We ran PBEsol on HSE06 geometries on the zinc–copper complex (Zn_Si–Cuᵢ) in c-Si (charge 0, spin 1/2, about Cs symmetry, nucleus: Si with 3 Si at 2.34 to 2.36 Å, 1 Zn at 2.42 Å and 1 Cu at 2.64 Å, 3.93 Å from the atom with the most spin) (remark: rough, as it's sensitive to the k-mesh; the isotropic part lacks core polarization) and found that its isotropic ²⁹Si hyperfine coupling a is 5.43 MHz and its axial ²⁹Si hyperfine coupling b (A∥ = a + 2b) is -1.08 MHz. We ran PBEsol on HSE06 geometries on substitutional manganese on the silicon site in 4H-SiC (4H polytype, charge -2, spin 5/2, on the hexagonal site of Si, about C3v symmetry, nucleus: Si with 4 C at 1.82 to 1.90 Å, 3.08 Å from the atom with the most spin, mean of 9 alike) (remark: the isotropic part lacks core polarization) and found that its isotropic ²⁹Si hyperfine coupling a is -6.77 MHz and its axial ²⁹Si hyperfine coupling b (A∥ = a + 2b) is -0.42 MHz. We ran DD-PBE0 on HSE06 geometries on substitutional arsenic on the nitrogen site in beta-Si₃N₄ (charge -1, spin 1/2, on the N site with 3 Si at a mean 1.74 Å, about C1 symmetry, nucleus: Si with 4 N at 1.71 to 1.74 Å, 3.2 Å from the atom with the most spin) (remark: this charge is never the stable one; the isotropic part lacks core polarization) and found that its isotropic ²⁹Si hyperfine coupling a is -117 MHz and its axial ²⁹Si hyperfine coupling b (A∥ = a + 2b) is -6.96 MHz. When interstitial Ag in alpha-quartz SiO2 (space group P3221) (charge +2, spin 1/2, about C2 symmetry, nucleus: Si with 4 O at 1.57 to 1.69 Å, 2.88 Å from the atom with the most spin, mean of 2 alike) is calculated with r2SCAN on HSE06 geometries (remark: the isotropic part lacks core polarization), the isotropic ²⁹Si hyperfine coupling a is 7.98 MHz and the axial ²⁹Si hyperfine coupling b (A∥ = a + 2b) is 0.29 MHz. We ran DD-PBE0 on HSE06 geometries on C on N's site next to a vacancy of O in Si2N2O (space group Cmc21) (charge 0, spin 1/2, about C1 symmetry, nucleus: Si with 2 N at 1.76 to 1.77 Å and 1 C at 1.84 Å, 1.84 Å from the atom with the most spin) (remark: the isotropic part lacks core polarization) and found that its isotropic ²⁹Si hyperfine coupling a is 41.7 MHz and its axial ²⁹Si hyperfine coupling b (A∥ = a + 2b) is 0.88 MHz.